First-principles data

SevenNet-l3i5 (machine-learned potential) run on CdHgMgTe4Zn in Cm, biaxially strained by -3% in the (010) plane finished: energy relative to the unstrained cell = 9.516 meV/atom, mean in-plane stress, positive in tension = -1.413 GPa